DFT results

WC-type ZrSe [P-6m2] | HSE06 | V/N 20 Å³/atom
La3CoAl3Si2 [P-62m] | LAK | V/N 22 Å³/atom